Compound; Space group; Case; Theory; Remark; Result
(110)-oriented GaSb with a clean surface; -; "etch step (*Sb)2(*SbCl)GaCl → the surface without it + GaCl(g) (GaCl leaving; once the site has reacted with 1 Cl2), lateral cell area of 1.58 nm²"; r2SCAN+rVV10; "it's only for a move to another site; the saddle may be that of another motion"; Bader charge of the reacting Ga atom at the transition state 0.57 e
amorphous indium gallium zinc oxide with an atomic ratio of In:Ga:Zn = 1:2:1; -; Zn atom (bonded to 5 O at 1.94 to 2.35 Å), melt-quench model no. 8, without defects; r2SCAN with semicore states; "such values missed their lab check; a learned potential made the glass"; quadrupole coupling C_Q of ⁶⁷Zn 25.5 MHz
HfZrO4; Pc; Sr on Hf's site next to W on Hf's site, polar orthorhombic phase, Hf and Zr in alternate (001) planes, charge +1, spin 1/2, about C1 symmetry, nucleus: Zr with 7 O at 2.03 to 2.29 Å, 4.02 Å from the atom with the most spin; DFT-HSE06; "this charge is never the stable one; the isotropic part is numerically unsure by about 3 MHz; the isotropic part lacks core polarization"; "principal ⁹¹Zr hyperfine value (smallest in size) -10.8 MHz; principal ⁹¹Zr hyperfine value (middle in size) -11.0 MHz; principal ⁹¹Zr hyperfine value (largest in size) -26.0 MHz"
ZB GaN containing 2.08% lithium and 4.17% silicon (cation basis); -; fully relaxed, single Ga45Si2LiN48 SQS; DFT-PBEsol; not checked against measurements; energy relative to the wurtzite phase 19.5 meV per formula unit